* (001) SnF4 surface, reaction Sn* + 4 F* + 2 CH3SH(g) → Sn vacancy + SnF2(SCH3)2(g) + 2 HF(g) at a top Sn atom (originally bonded to 6 F), 1.65 nm² surface cell: ωB97M-V//r²SCAN+rVV10 (remark: r2SCAN+rVV10 missed its lab check on which materials etch) overall energy of reaction per atom etched 3.74 eV
* LiF bulk phase (Fm-3m), etch reaction LiF(s) + 2 CH3CN(g) → LiF(CH3CN)2(g): rev-vdW-DF2//r²SCAN+rVV10 (remark: only r2SCAN+rVV10 has a lab check's verdict) overall energy of reaction per atom etched 1.31 eV
* fluorinated rutile SnO2(110), with 9.3 F per nm², reaction Sn* + 4 F* + 3 Zn(C2H5)2(g) → Sn vacancy + SnF(C2H5)3(g) + 3 ZnF(C2H5)(g) at a top Sn atom (originally bonded to 5 O and 1 F), 1.29 nm² cell: RPBE//r²SCAN+rVV10 (remark: r2SCAN+rVV10 missed its lab check on which materials etch; sensitive to the slab's thickness) overall energy of reaction per atom etched 1.07 eV
* fluorinated monoclinic ZrO2(-111), with 18.0 F per nm², reaction Zr* + 4 F* + 3 CH4(g) → Zr vacancy + ZrF(CH3)3(g) + 3 HF(g) at a top Zr atom (originally bonded to 6 F; already out on the surface, 6.4 Å from its lattice site), in a rebuilt form of the surface, 1.33 nm² cell: ωB97M-V//r²SCAN+rVV10 (remark: r2SCAN+rVV10 missed its lab check on which materials etch; the last uptake includes an O atom's return to its site; the surface has many rebuilt forms, and lower ones may exist; the surface is metastable, as it has a lower form) overall energy of reaction per atom etched 9.82 eV
* β-ZrF4(100) with one extra ZrF4 unit, reaction Zr* + 4 F* + 3 Htfac(g) → ZrF(tfac)3(g) + 3 HF(g) (tfac = trifluoroacetylacetonate) at the added Zr atom (originally bonded to 6 F), 1.54 nm² surface cell: r²SCAN+rVV10 (remark: this method missed its lab check on which materials etch) overall energy of reaction per atom etched 1.70 eV
* six-coordinate site of α-AlF3(01-12), reaction Al* + 3 F* + C2H6(g) → Al vacancy + AlF2(C2H5)(g) + HF(g) at a top Al atom (originally bonded to 6 F), 1.92 nm² surface cell: r²SCAN+rVV10 (remark: this method missed its lab check on which materials etch) overall energy of reaction per atom etched 7.63 eV
* β-ZrF4(100) with one extra ZrF4 unit, reaction Zr* + 4 F* + 2 SiI4(g) → ZrF2I2(g) + 2 SiFI3(g) at the added Zr atom (originally bonded to 6 F), 1.54 nm² surface cell: r²SCAN+rVV10 (remark: this method missed its lab check on which materials etch) overall energy of reaction per atom etched 1.50 eV
* LaCl3 bulk phase (P63/m), etch reaction LaCl3(s) + 2 HCOOH(g) → LaCl(HCOO)2(g) + 2 HCl(g): RPBE//r²SCAN+rVV10 (remark: only r2SCAN+rVV10 has a lab check's verdict) overall energy of reaction per atom etched 1.37 eV
* CoF2(110), reaction Co* + 2 F* + 2 Hacac(g) → Co vacancy + Co(acac)2(g) + 2 HF(g) at a top Co atom (originally bonded to 5 F), 1.25 nm² cell: rev-vdW-DF2//r²SCAN+rVV10 (remark: r2SCAN+rVV10 missed its lab check on which materials etch; another spin state is close in energy; its electronic state is in doubt) overall energy of reaction per atom etched 1.94 eV
* MnCl2(10-14), reaction Mn* + 2 Cl* + NH3(g) → Mn vacancy + MnCl(NH2)(g) + HCl(g) at a top Mn atom (originally bonded to 5 Cl), 1.58 nm² cell: RPBE//r²SCAN+rVV10 (remark: r2SCAN+rVV10 missed its lab check on which materials etch) overall energy of reaction per atom etched 2.33 eV
* (0001) LaF3 surface, reaction La* + 3 F* + 2 CF3COOH(g) → La vacancy + LaF(CF3COO)2(g) + 2 HF(g) at a top La atom (originally bonded to 9 F), 1.33 nm² surface cell: RPBE//r²SCAN+rVV10 (remark: r2SCAN+rVV10 missed its lab check on which materials etch) overall energy of reaction per atom etched 2.98 eV
* (111) BaF2 surface, reaction Ba* + 2 F* + H2(g) → Ba vacancy + BaHF(g) + HF(g) at a top Ba atom (originally bonded to 7 F), 1.48 nm² surface cell: r²SCAN+rVV10 (remark: this method missed its lab check on which materials etch) overall energy of reaction per atom etched 8.38 eV
* fluorinated anatase TiO2(101) with an F coverage of 10.3 nm⁻², reaction Ti* + 4 F* + Ga(NMe2)3(g) → Ti vacancy + TiF3(NMe2)(g) + GaF(NMe2)2(g) at a top Ti atom (originally bonded to 4 O and 2 F), 1.16 nm² surface cell: HSE06-D3(BJ)//r²SCAN+rVV10 (remark: r2SCAN+rVV10 missed its lab check on which materials etch) overall energy of reaction per atom etched 3.69 eV
* MgO(100) at zero adsorbate coverage, reaction Mg* + 2 Hdmae(g) → Mg vacancy holding 2 H + Mg(dmae)2(g) (dmae = 2-dimethylaminoethoxide) at a top Mg atom (originally bonded to 5 O), 1.41 nm² surface cell: rev-vdW-DF2//r²SCAN+rVV10 (remark: r2SCAN+rVV10 missed its lab check on which materials etch) overall energy of reaction per atom etched 1.29 eV
* fivefold site of ScF3(100), reaction Sc* + 3 F* + 2 NH3(g) → Sc vacancy + ScF(NH2)2(g) + 2 HF(g) at a top Sc atom (originally bonded to 5 F), 1.62 nm² surface cell: r²SCAN+rVV10 (remark: this method missed its lab check on which materials etch; includes a rearrangement of the surface; the vacancy's form may be peculiar to r2SCAN+rVV10) overall energy of reaction per atom etched 8.10 eV
* fivefold site of GaF3(01-12), reaction Ga* + 3 F* + 2 CH3CN(g) → Ga vacancy + GaF3(CH3CN)2(g) at a top Ga atom (originally bonded to 5 F), 2.01 nm² surface cell: HSE06-D3(BJ)//r²SCAN+rVV10 (remark: not checked against measurements) overall energy of reaction per atom etched 2.65 eV
* Y2O3(111) (bixbyite, Ia-3, fluorinated surface, 3.1 F/nm²), reaction Y* + 3 F* + PMe3(g) → Y vacancy + YF3(PMe3)(g) at a top Y atom (originally bonded to 3 O and 3 F), 1.94 nm² surface cell: RPBE//r²SCAN+rVV10 (remark: not checked against measurements) overall energy of reaction per atom etched 5.14 eV
* CdF2 bulk phase (Fm-3m), etch reaction CdF2(s) + TMEDA(g) → CdF2(TMEDA)(g) (TMEDA = tetramethylethylenediamine): r²SCAN+rVV10 overall energy of reaction per atom etched 1.64 eV
* m-HfO2(-111) chlorinated to 9.2 Cl per nm², reaction Hf* + 4 Cl* + 3 Htfac(g) → Hf vacancy + HfCl(tfac)3(g) + 3 HCl(g) (tfac = trifluoroacetylacetonate) at a top Hf atom (originally bonded to 4 O and 3 Cl), 1.31 nm² surface cell: ωB97M-V//r²SCAN+rVV10 (remark: r2SCAN+rVV10 missed its lab check on which materials etch; includes the strain of a crowded layer; may include a rearrangement of the surface) overall energy of reaction per atom etched 0.50 eV
* Cu2O(111) at zero adsorbate coverage, reaction Cu* + HCl(g) + 2 NH3(g) → Cu vacancy holding 1 H + CuCl(NH3)2(g) at a top Cu atom (originally bonded to 1 O), 1.24 nm² surface cell: rev-vdW-DF2//r²SCAN+rVV10 (remark: not checked against measurements; its electronic state is in doubt) overall energy of reaction per atom etched -0.71 eV
* CaF2 bulk phase (Fm-3m), etch reaction CaF2(s) + 2 PMe3(g) → CaF2(PMe3)2(g): ωB97M-V//r²SCAN+rVV10 (remark: only r2SCAN+rVV10 has a lab check's verdict) overall energy of reaction per atom etched 3.01 eV
* (100) HfF4 surface, reaction Hf* + 4 F* + Hdmae(g) → Hf vacancy + HfF3(dmae)(g) + HF(g) (dmae = 2-dimethylaminoethoxide) at a top Hf atom (originally bonded to 6 F), 1.52 nm² surface cell: rev-vdW-DF2//r²SCAN+rVV10 (remark: r2SCAN+rVV10 missed its lab check on which materials etch) overall energy of reaction per atom etched 2.44 eV
* (001) CuCl2 surface, reaction Cu* + 2 Cl* + 2 CH3COOH(g) → Cu vacancy + Cu(CH3COO)2(g) + 2 HCl(g) at a top Cu atom (originally bonded to 4 Cl), 1.67 nm² surface cell: HSE06-D3(BJ)//r²SCAN+rVV10 (remark: r2SCAN+rVV10 missed its lab check on which materials etch; a lower magnetic state may exist; its electronic state is in doubt) overall energy of reaction per atom etched 3.81 eV
* α-PdCl2(110), reaction Pd* + 2 Cl* + HI(g) → Pd vacancy + PdClI(g) + HCl(g) at a top Pd atom (originally bonded to 4 Cl), 1.55 nm² cell: RPBE//r²SCAN+rVV10 (remark: r2SCAN+rVV10 missed its lab check on which materials etch; another spin state is close in energy) overall energy of reaction per atom etched 1.76 eV